DFT results

According to r2SCAN meta-GGA, LaMgPt2 (R-3m) has a volume of 22 Å³ per atom.

According to r2SCAN meta-GGA, Li6WP4 (P63mc) has a volume of 18 Å³ per atom.

According to r2SCAN+rVV10, Ba2MnSbSe5 (Cmc21) has a volume of 29 Å³ per atom.

At the r2SCAN meta-GGA level, Mg14GaAl (P-6m2) shows a volume of 22 Å³ per atom.

At the r2SCAN+U level, SrVF4 (C2/c) shows a volume of 15 Å³ per atom.

At the r2SCAN+rVV10 level, Na3Tl3MgCl8 (R-3m) shows a volume of 27 Å³ per atom.

At the r2SCAN meta-GGA level, CsLi2F3 (Cmcm) shows a volume of 16 Å³ per atom.

At the r2SCAN+rVV10 level, Cs3CeAc3S8 (R-3m) shows a volume of 36 Å³ per atom.